Computed values

At the PET-MAD-S 1.6+D3(BJ) (machine-learned potential) level, rhombohedral Cs₄BiTaCl₁₂ [No. 166] ((0001) plane strained biaxially by +0.5%) shows an energy relative to the unstrained structure of 0.108 meV/atom and a mean biaxial stress (tension positive) of 0.108 GPa. According to PBEsol, trigonal Al₂NP [No. 156] ((0001) plane strained biaxially by -1%) has an energy relative to the unstrained structure of 2.280 meV/atom and a mean biaxial stress (tension positive) of -2.425 GPa.